DFT (PBEsol) gives W<sub>2</sub>MoSnC<sub>4</sub> [P3m1, #156] a DOS within ~0.2 eV of E<sub>F</sub> of 0.322 states/eV per atom.

r2SCAN meta-GGA gives NiAuIn [Imma, #74] a DOS within ~0.2 eV of E<sub>F</sub> of 0.439 states/eV per atom, a direction-averaged Drude plasma frequency of 3.200 eV and a direction-averaged ρλ of 23.39 10⁻¹⁶ Ω m².

DFT (PBEsol) predicts that AgAl<sub>7</sub> [Pmmm, #47] has a DOS within ~0.2 eV of E<sub>F</sub> of 0.404 states/eV per atom.

DFT-LDA gives Sr<sub>2</sub>AgMg [Amm2, #38] a DOS within ~0.2 eV of E<sub>F</sub> of 0.693 states/eV per atom and a Fermi velocity averaged over the Fermi surface of 4.196 10⁵ m/s.

DFT-LDA gives CoGe2N2S2 [C2/m] (at 2 GPa) a DOS within ~0.2 eV of E<sub>F</sub> of 0.365 states/eV per atom.

HISS predicts that LaMo<sub>2</sub>Si<sub>2</sub>N [I4/mmm, #139] has a DOS within ~0.2 eV of E<sub>F</sub> of 0.152 states/eV per atom.

HSE12 predicts that beta-lithium aluminide [Fd-3m, #227] (remark: doubtful: the k-mesh, or the interpolation on it, may be too coarse) has a DOS within ~0.2 eV of E<sub>F</sub> of 0.100 states/eV per atom.

HISS predicts that BaMgSi<sub>3</sub> [I-4m2, #119] has a DOS within ~0.2 eV of E<sub>F</sub> of 0.254 states/eV per atom, a modulus of rigidity (Hill average) of 12.82 GPa, an isotropic Young's modulus in the Voigt–Reuss–Hill (VRH) scheme of 35.58 GPa, a C11 of 70.19 GPa, a C12 of 39.79 GPa and a C13 of 49.79 GPa.

DFT (PBEsol) gives MgYZnGe<sub>2</sub> [P3m1, #156] a DOS within ~0.2 eV of E<sub>F</sub> of 0.412 states/eV per atom, a modulus of rigidity (Hill average) of 30.39 GPa, an isotropic Young's modulus in the Voigt–Reuss–Hill (VRH) scheme of 79.40 GPa, a C11 of 113.2 GPa, a C12 of 46.61 GPa and a C13 of 48.77 GPa.

r2SCAN+D3(BJ) predicts that ordered Ta<sub>3</sub>Te<sub>1.5</sub>S<sub>0.5</sub> [Amm2, #38] (-1% [010] uniaxial strain) has a DOS within ~0.2 eV of E<sub>F</sub> of 0.572 states/eV per atom, a strain-induced change in total energy of 1.372 meV/atom and a σ (uniaxial, tension positive) of -2.139 GPa.

MS1 gives Ta<sub>2</sub>CO [P3m1, #156] a DOS within ~0.2 eV of E<sub>F</sub> of 0.146 states/eV per atom.

DFT (PBEsol) predicts that B19 VPt (+1.5% [001] uniaxial strain) has a DOS within ~0.2 eV of E<sub>F</sub> of 0.982 states/eV per atom, a Fermi velocity averaged over the Fermi surface of 3.157 10⁵ m/s, a strain-induced change in total energy of 3.330 meV/atom and a σ (uniaxial, tension positive) of 5.149 GPa.

HSE06 hybrid DFT predicts that HfTiNbGe [P4mm] (on the lattice of HfTiNbSn) has a DOS within ~0.2 eV of E<sub>F</sub> of 0.543 states/eV per atom and a Fermi velocity averaged over the Fermi surface of 4.078 10⁵ m/s.

AM05 gives PdNi<sub>2</sub>Ge<sub>4</sub> [R-3m, #166] (+4.5% equibiaxial strain in (0001)) a DOS within ~0.2 eV of E<sub>F</sub> of 0.379 states/eV per atom.

DFT-LDA gives HgSbP [Cm, #8] a DOS within ~0.2 eV of E<sub>F</sub> of 0.139 states/eV per atom.

OFR2 gives MgNi<sub>2</sub>Al [Fm-3m, #225] a DOS within ~0.2 eV of E<sub>F</sub> of 0.592 states/eV per atom and a Fermi velocity averaged over the Fermi surface of 5.547 10⁵ m/s.

DFT (PBEsol) predicts that V2GaC [P63/mmc] (-1.5% biaxial strain in the (0001) plane) has a DOS within ~0.2 eV of E<sub>F</sub> of 0.557 states/eV per atom, a strain-induced change in total energy of 5.673 meV/atom and an average in-plane stress (tensile positive) of -5.396 GPa.

HSE06 hybrid DFT predicts that Sc<sub>2</sub>Te [I4/mmm, #139] has a DOS within ~0.2 eV of E<sub>F</sub> of 0.746 states/eV per atom.

r2SCAN+SOC gives LaInSiSn [Pmmm, #47] a DOS within ~0.2 eV of E<sub>F</sub> of 0.475 states/eV per atom and a Fermi velocity averaged over the Fermi surface of 7.337 10⁵ m/s.

r2SCAN meta-GGA gives platinum ditelluride [P-3m1, #164] (+1% [11-20] uniaxial strain) a DOS within ~0.2 eV of E<sub>F</sub> of 0.381 states/eV per atom, a Fermi velocity averaged over the Fermi surface of 5.106 10⁵ m/s, a strain-induced change in total energy of 0.891 meV/atom and a σ (uniaxial, tension positive) of 1.075 GPa.

HSE12s gives fcc aluminum a DOS within ~0.2 eV of E<sub>F</sub> of 0.352 states/eV per atom and a Fermi velocity averaged over the Fermi surface of 15.86 10⁵ m/s.

r2SCAN+rVV10 predicts that titanium monosulfide [P6<sub>3</sub>/mmc, #194] (-2.4% [1-100] uniaxial strain) has a DOS within ~0.2 eV of E<sub>F</sub> of 0.519 states/eV per atom, a Fermi velocity averaged over the Fermi surface of 2.804 10⁵ m/s, a strain-induced change in total energy of 3.896 meV/atom and a σ (uniaxial, tension positive) of -3.955 GPa.

r2SCAN meta-GGA predicts that Pt<sub>3</sub>Ag [P-6m2, #187] has a DOS within ~0.2 eV of E<sub>F</sub> of 0.990 states/eV per atom, a Fermi velocity averaged over the Fermi surface of 4.704 10⁵ m/s, a direction-averaged Drude plasma frequency of 7.219 eV, an unscreened plasma energy in the basal plane of 8.099 eV, an intraband plasma frequency ω<sub>p</sub> (E ∥ c) of 5.016 eV and a direction-averaged ρλ of 6.218 10⁻¹⁶ Ω m².

r2SCAN meta-GGA predicts that Co<sub>5</sub>In [P-62m, #189] has a DOS within ~0.2 eV of E<sub>F</sub> of 0.767 states/eV per atom, an electron spin polarization in an energy window around E<sub>F</sub> of -64.34 % and a largest atomic spin magnetic moment of 1.911 Bohr magnetons.

r2SCAN meta-GGA gives Sc3Sb2Se [Immm] (-3.6% uniaxial strain along [100], other dimensions held) a DOS within ~0.2 eV of E<sub>F</sub> of 0.347 states/eV per atom, a strain-induced change in total energy of 13.31 meV/atom and a σ (uniaxial, tension positive) of -5.193 GPa.

HSE06 hybrid DFT gives CaZnSi [C2/m, #12] (with the lattice vectors of CaZnAl) a DOS within ~0.2 eV of E<sub>F</sub> of 0.221 states/eV per atom.

DFT-LDA predicts that Co<sub>5</sub>Al [Cmmm, #65] has a DOS within ~0.2 eV of E<sub>F</sub> of 1.457 states/eV per atom, an electron spin polarization in an energy window around E<sub>F</sub> of -61.04 % and a largest atomic spin magnetic moment of 1.326 Bohr magnetons.

HSE06 hybrid DFT predicts that Pd<sub>2</sub>Pt<sub>2</sub>Al [C2/m, #12] has a DOS within ~0.2 eV of E<sub>F</sub> of 0.510 states/eV per atom, a modulus of rigidity (Hill average) of 39.81 GPa, an isotropic Young's modulus in the Voigt–Reuss–Hill (VRH) scheme of 112.3 GPa, a Poisson's ratio (Voigt–Reuss–Hill average) of 0.411, a longitudinal acoustic velocity (polycrystalline average) of 4.304 km s⁻¹ and a transverse sound velocity v<sub>t</sub> of the polycrystalline aggregate of 1.673 km s⁻¹.

OFR2 gives AuPd<sub>4</sub>In [P3m1, #156] a DOS within ~0.2 eV of E<sub>F</sub> of 0.997 states/eV per atom.

HSE06 hybrid DFT gives LaPdGaZn [R3m] a DOS within ~0.2 eV of E<sub>F</sub> of 0.693 states/eV per atom and a Fermi velocity averaged over the Fermi surface of 4.700 10⁵ m/s.

r2SCAN+SOC gives HfTa2Nb2 [C2/m] (on the lattice of TiTa2Nb2) a DOS within ~0.2 eV of E<sub>F</sub> of 1.331 states/eV per atom.

TPSS gives BaAu<sub>2</sub>Sn<sub>2</sub> [P2<sub>1</sub>/m, #11] (remark: doubtful) a DOS within ~0.2 eV of E<sub>F</sub> of 0.495 states/eV per atom.